## diamond cubic elemental silicon in Fd3̄m, pair made of an interstitial Na atom and an Au substitutional, total spin moment of 1 μB in the +1 charge state and 0 μB in the 0 charge state
DD-r2SCAN results
remark: the spin is unsure; such barriers missed their lab check, and real ones can be far lower
Marcus barrier for conduction-band electron capture by the +1 charge state: 1.17 eV
Marcus barrier height for hole trapping at the defect with charge 0: 0.07 eV

## rutile TiO2 in P42/mnm, Mo on Ti's site, net spin 2 μB at charge 0 and 3 μB at charge -1, in a metastable form at charge 0
DD-r2SCAN results
remark: the carrier changes its orbital on the way; depends on the cell's size; the host also self-traps holes; such barriers missed their lab check, and real ones can be far lower
Marcus barrier height for hole trapping at the defect with charge -1: 1.55 eV

## ZB indium monophosphide, Na at the In position, total spin moment of 0 μB in the 0 charge state and 1 μB in the -1 charge state
HISS results
remark: the spin is unsure; one vibration describes it poorly; from an extrapolated curve; such barriers missed their lab check, and real ones can be far lower
Marcus barrier for conduction-band electron capture by the 0 charge state: 0.01 eV
ΔEb for hole capture, q = -1 (classical, from potential energy curves along the configuration coordinate): 0.68 eV
Marcus barrier height for hole trapping at the defect with charge -1: 0.26 eV

## hexagonal La2O3 in P-3m1, C on La's site, net spin 2 μB at charge -3 and 1 μB at charge -4
DD-r2SCAN results
remark: the same atoms are lower as another defect; such barriers missed their lab check, and real ones can be far lower
Marcus barrier for conduction-band electron capture by the -3 charge state: 0.00 eV

## magnesium monoxide in Fm3̄m, Os at the Mg position, total spin moment of 2 μB in the +2 charge state and 1 μB in the +1 charge state
HISS results
remark: the carrier changes its orbital on the way; such barriers missed their lab check, and real ones can be far lower
Marcus barrier for conduction-band electron capture by the +2 charge state: 2.48 eV
Marcus barrier height for hole trapping at the defect with charge +1: 0.65 eV

## rutile tin(IV) oxide, Mg at the Sn position, total spin moment of 1 μB in the -1 charge state and 0 μB in the -2 charge state
DFT (r2SCAN) results
remark: from an extrapolated curve; such barriers missed their lab check, and real ones can be far lower
Marcus barrier for conduction-band electron capture by the -1 charge state: 0.41 eV
ΔEb for hole capture, q = -2 (classical, from potential energy curves along the configuration coordinate): 0.03 eV
Marcus barrier height for hole trapping at the defect with charge -2: 0.02 eV

## monoclinic hafnium(IV) oxide in P2₁/c, pair made of interstitial O and an interstitial H atom, net magnetization 1 μB (q = -2), 0 μB (q = -3), metastable geometry for q = -3
hybrid DFT (HSE06) results
remark: one charge is never the lowest (negative U); the pair isn't bound at some charges; the carrier moves to other atoms on the way, and a lower barrier may exist; one vibration describes it poorly; the host also self-traps holes; from an extrapolated curve; such barriers missed their lab check, and real ones can be far lower
Marcus barrier height for hole trapping at the defect with charge -3: 0.02 eV

## quartz (silicon(IV) oxide) in P3₂21, pair made of P at the Si position and C at the O position, total spin moment of 0 μB in the +3 charge state and 1 μB in the +2 charge state
HISS results
remark: one charge is never the lowest (negative U); the pair isn't bound at some charges; an unsure charge correction; other motions may carry the capture; one vibration describes it poorly; such barriers missed their lab check, and real ones can be far lower
Marcus barrier for conduction-band electron capture by the +3 charge state: 2.08 eV

## cubic yttrium sesquioxide, Y-site vacancy, Y sublattice position coordinated by 6 O atoms, mean separation 2.28 Å, total spin magnetization 1 μB (charge state 0), 0 μB (charge state -1)
HISS results
remark: one charge is never the lowest (negative U); the host also self-traps holes; such barriers missed their lab check, and real ones can be far lower
Marcus barrier height for hole trapping at the defect with charge -1: 0.11 eV

## 4H-SiC in P63mc, S on C's site next to interstitial N, on the hexagonal site of C, net spin 1 μB at charge 0 and 0 μB at charge -1, in a metastable form at charge 0
DFT (r2SCAN) results
remark: one charge is never the lowest (negative U); such barriers missed their lab check, and real ones can be far lower
Marcus barrier for conduction-band electron capture by the 0 charge state: 0.37 eV
Marcus barrier height for hole trapping at the defect with charge -1: 0.21 eV

## alpha-Al2O3 in R-3c, Co on Al's site, net spin 2 μB at charge 0 and 3 μB at charge -1, in a metastable form at charge 0
HISS results
remark: a lower electronic state was found; such barriers missed their lab check, and real ones can be far lower
Marcus barrier height for hole trapping at the defect with charge -1: 0.33 eV

## zinc-blende gallium monoarsenide, Ir at the Ga position, total spin moment of 0 μB in the +2 charge state and 1 μB in the +1 charge state
hybrid DFT (HSE06) results
remark: such barriers missed their lab check, and real ones can be far lower
Marcus barrier for conduction-band electron capture by the +2 charge state: 1.93 eV
ΔEb for hole capture, q = +1 (classical, from potential energy curves along the configuration coordinate): 0.00 eV
Marcus barrier height for hole trapping at the defect with charge +1: 0.00 eV

## monoclinic zirconium(IV) oxide, interstitial C atom, net magnetization 0 μB (q = +4), 1 μB (q = +3), metastable geometry for q = +3
HISS results
remark: one charge is never the lowest (negative U); other motions may carry the capture; such barriers missed their lab check, and real ones can be far lower
Marcus barrier for conduction-band electron capture by the +4 charge state: 0.03 eV

## beta-Ga2O3 in C2/m, Mg on Ga's site next to a vacancy of Ga, on the Ga site with 4 O neighbours at a mean 1.84 Å and the Ga site with 6 O neighbours at a mean 2.00 Å, net spin 2 μB at charge -2 and 1 μB at charge -3, in a metastable form at charge -2
HISS results
remark: the pair isn't bound at some charges; an unsure charge correction; its two charges lie on unlike sites; such barriers missed their lab check, and real ones can be far lower
Marcus barrier for conduction-band electron capture by the -2 charge state: 0.37 eV

## hafnium zirconate in Pc, pair made of an interstitial H atom and W at the Hf position, net magnetization 1 μB (q = 0), 2 μB (q = -1), metastable geometry for q = 0
hybrid DFT (HSE06) results
remark: the host also self-traps holes; such barriers missed their lab check, and real ones can be far lower
Marcus barrier height for hole trapping at the defect with charge -1: 1.83 eV

## zinc-blende ZnSe in F-43m, Ge on Zn's site, net spin 1 μB at charge +1 and 0 μB at charge 0
DD-r2SCAN results
remark: such barriers missed their lab check, and real ones can be far lower
Marcus barrier for conduction-band electron capture by the +1 charge state: 0.45 eV
ΔEb for hole capture, q = 0 (classical, from potential energy curves along the configuration coordinate): 0.93 eV
Marcus barrier height for hole trapping at the defect with charge 0: 0.57 eV